Computed values

At the r²SCAN level, Ni4Si3 [Cmcm] shows a crystallographic density D_x of 6.34 g/cm³, a signed distance to the hull of all other phases (positive above) of 79 meV/atom, a cohesive energy of 5.08 eV atom⁻¹ and a N(E_F) of 0.55 per eV per atom.
At the r²SCAN level, the (110) facet of manganese technetium oxide (MnTc3O8) [P2] (remark: may be polar) shows a surface energy σ of 1.29 J/m^2.